Computed values

| Compound | Symmetry | Case | Theory | Remark | Result |
|---|---|---|---|---|---|
| CoSb2 | Pnnm | - | GGA-PBEsol | - | density of states within about 0.2 eV of the Fermi energy 0.311 states/eV per atom |
| hafnium chromium boride (Hf2Cr3B6) | No. 65 | - | GGA-PBE | - | calculated k-mesh bandgap (can be wider than the actual bandgap, values under 0.1 eV given as 0) 0.00 eV |
| lead oxide (PbO) | - | two-dimensional structure | GGA-PBE | - | frequency of the highest optical mode at Γ in the computed cell 453.9 1/cm |
| LiAgS | P4/nmm | - | PBE+SOC | doubtful | hole effective mass mh* harmonically averaged over directions 0.956 m0 |